Simulation summary

Calculations on AgCuZnGeTe4 (I-4, tetragonal) with DFT-r2SCAN yield a modulus of elasticity in shear of 22 GPa and a Young's modulus of 57 GPa.